Simulation summary

Crystal, Symmetry, Case, Theory, Remark, Result
Al5Co4V, "P4/mmm, #123", -, PET-OMat-S (machine-learned potential), -, heat of formation -0.5 eV/atom
Ti4NbN4, I4/m, "neutral Ti-on-Nb antisite, 36-atom cell, from the pure elements", HSE06 hybrid DFT, doubtful: it includes the strain energy of another functional's geometry, defect formation enthalpy ΔHf -0.7 eV
BiCa4Te2Br, "I4/mmm, #139", "(100) face, 15.7 Å thin film", r2SCAN+D3(BJ)-ATM+SOC, doubtful: it includes the strain energy of another functional's geometry, surface energy 0.5 J/m²
Cu2Ga6AsP3Te4, Fmm2, -, DFT-LDA, doubtful: it includes the strain energy of another functional's geometry, heat of formation -0.2 eV/atom
HfZrGe2As2, P4mm, "Sb substituting for As (5-fold site), 1 in 8", DFT (PBEsol), -, average DOS within approximately ±0.4 eV of the Fermi level 0.333 states/eV per atom
Cu3YSr2O6, "P4/mmm, #123", -, r2SCAN meta-GGA, -, average DOS within approximately ±0.4 eV of the Fermi level 0.175 states/eV per atom
Na3LuCl6, R-3, "(11-20) surface, 14.0 Å film", BLYP+D3, doubtful: it includes the strain energy of another functional's geometry, surface energy 0.4 J/m²
Ag2Pt3Cu3, R-3m, -, r2SCAN meta-GGA, -, average DOS within approximately ±0.4 eV of the Fermi level 0.411 states/eV per atom; mixing energy relative to Pt5Cu3 and Ag5Cu3 in the R-3m structure 14.61 meV atom⁻¹
Pd3Pt5, "P4/mmm, #123", "(110) face, 9.8 Å thin film", MACE-MPA-0 (machine-learned potential), -, surface energy 1.9 J/m²
Sc3Se2S, "Immm, #71", "(001) face, 11.4 Å thin film", r2SCAN+SOC, -, surface energy 0.7 J/m²
NbNiO4, "I41md, #109", "neutral V_{O} defect (next to 1 Nb and 2 Ni), simulation box of 36 atoms", LC-ωPBE, "doubtful: the run may have ended in a false, metastable or unconverged electronic or spin state", computed largest Eg near the Fermi energy 1.364 eV; computed energy of the lowest unoccupied state relative to the highest occupied state 0.000 eV; maximum site-projected spin moment 1.645 Bohr magnetons
PdFeSb4, "P21/c, #14", "(010) face, 6.4 Å thin film", HSE06 hybrid DFT, doubtful: it includes the strain energy of another functional's geometry, surface energy 0.6 J/m²
Zn3YMg3, "P63/m, #176", "(0001) face, 9.1 Å thin film", N12-SX, -, vacuum work function 3.5 eV
Al5Ag3, "P4/mmm, #123", "(110) face, 4.0 Å thin film", DFT (PBEsol), -, surface energy 1.2 J/m²
Ga3SiCN3, "Pm, #6", -, B3LYP, -, computed band gap Eg 4.3 eV
SnGeO4, "Cmmm, #65", -, sX-LDA, -, computed largest Eg near the Fermi energy 2.889 eV; computed energy of the lowest unoccupied state relative to the highest occupied state 2.889 eV
ScMnNi3Cu3, R3, -, r2SCAN meta-GGA, -, volumetric mass density 7.578 g/cm3; average nearest-neighbor distance ⟨dNN⟩ 2.401 Å; average distance d_avg from Sc to the 12 nearest atoms 2.674 Å; average distance d_avg from Mn to the 12 nearest atoms 2.647 Å
fluorite-type RaF2, -, "(111) face, 11.0 Å thin film", DFT (PBEsol), -, surface energy 0.3 J/m²
VZr2HfTe8, "P2/m, #10", "neutral v_{Te} defect (site 2 of 4), simulation box of 24 atoms", r2SCAN+D3(BJ), -, maximum site-projected spin moment 1.993 Bohr magnetons
YZnNiGe2, I-4m2, "Hf substituting for Y, 1 in 5", DFT (PBEsol), -, average DOS within approximately ±0.4 eV of the Fermi level 0.249 states/eV per atom
PdPtGe2, "Pmn21, #31", -, PET-OMAD-S (machine-learned potential), -, VRH shear modulus G 53.16 GPa; E_Hill 142.3 GPa; highest phonon frequency at q = 0 for the cell used in the calculation 244.2 cm-1; Poisson's ratio (Hill) 0.339; longitudinal acoustic velocity (polycrystalline average) 4.332 km s⁻¹; isotropic aggregate VS 2.141 km s⁻¹
AuRhP2O8, "C2/m, #12", -, DFT (PBEsol), -, computed band gap Eg 0.0 eV
Li2O, "Pnma, #62", "Re_{Li} defect (3-fold site), with 12.5% rhenium", DFT (PBEsol), doubtful, total spin magnetic moment of the cell 0.111 Bohr magnetons; maximum site-projected spin moment 0.064 Bohr magnetons
La8P3NS3, "R-3m, #166", "As_{P} defect, 1-in-6 replacement", DFT (PBEsol), -, average DOS within approximately ±0.4 eV of the Fermi level 0.615 states/eV per atom
RhV2C, "R3m, #160", -, DFT (PBEsol), without LO-TO splitting, top zone-centre optical mode 744 cm-1
CdBeGeO4, "I-4, #82", "In_{Ge} defect, 1-in-5 replacement", SevenNet-0 (machine-learned potential), -, energy of substitution 2.9 eV
Au2TlKTe2, "P-3m1, #164", -, r2SCAN+SOC, -, heat of formation -0.5 eV/atom
CoCs2S2F, "P-3m1, #164", -, HISS, -, computed largest Eg near the Fermi energy 2.540 eV; computed energy of the lowest unoccupied state relative to the highest occupied state 2.540 eV
Rh2O3(II)-type Fe2O3, "Pbcn, #60", "C_{O} defect (site 1 of 2), 1-in-24 replacement", r2SCAN+rVV10, doubtful: it includes the strain energy of another functional's geometry, energy of substitution 8.3 eV
AlLuMgO4, "R3m, #160", -, SevenNet-l3i5 (machine-learned potential), -, VRH shear modulus G 71.43 GPa; E_Hill 185.8 GPa; C11 241.8 GPa; C12 112.3 GPa; C13 110.9 GPa; C33 243.7 GPa
AlNb2, "I4/mcm, #140", -, HSE06 hybrid DFT, -, average DOS within approximately ±0.4 eV of the Fermi level 0.528 states/eV per atom
Al2ZnSe3Te, "P1, #1", "Ag_{Zn} defect, 1-in-5 replacement", r2SCAN+D3(BJ), doubtful: it includes the strain energy of another functional's geometry, energy of substitution 1.9 eV